Calculated properties

crystal & symmetry & system & method & plasma frequency of the Drude term [eV] \\
\hline
Cs2GeH3 & P3m1 & - & r2SCAN, from the optical spectrum & 1.63 \\
tetragonal W2K3O7 & I4/mmm, no. 139 & - & r2SCAN+rVV10, from the optical spectrum & 2.69 \\
In3SnO6 & Ia-3 & - & r2SCAN, from the optical spectrum & 3.10 \\
hexagonal AlSc3N2 & P63/mmc, no. 194 & - & r2SCAN, from the optical spectrum & 3.95 \\
trigonal ZrLiTe2 & P-3m1, no. 164 & - & r2SCAN+D4, from the optical spectrum & 3.68 \\
CsAu3 & R-3m & - & r2SCAN, from the optical spectrum & 6.09 \\
hexagonal Al3Cu9Ge & P63/m, no. 176 & - & r2SCAN, from the optical spectrum & 6.07 \\
orthorhombic Ga2Pt2Ca3 & Pbcm, no. 57 & - & r2SCAN, from the optical spectrum & 2.19 \\
cubic AlNiSi & F-43m, no. 216 & - & r2SCAN, from the optical spectrum & 7.38 \\
Na4Li2GeSbS2 & P42/mcm & - & r2SCAN, from the optical spectrum & 3.57 \\
vasilite (Pd16S7) & - & - & r2SCAN, from the optical spectrum & 1.89 \\
orthorhombic MnYC2 & Cmcm, no. 63 & - & r2SCAN, from the optical spectrum & 2.80 \\
monoclinic Cu6Ge19O32 & P2/m, no. 10 & wavelength: 555, thickness: 200 & r2SCAN, from the optical spectrum & 2.10 \\
PdCu4Cd4In & R3m & - & r2SCAN, from the optical spectrum & 8.37 \\
trigonal AlAg2O2 & P-3m1, no. 164 & - & r2SCAN, from the optical spectrum & 3.37 \\
tetragonal Nd2SrB15H2 & P4/mmm, no. 123 & - & r2SCAN, from the optical spectrum & 3.95 \\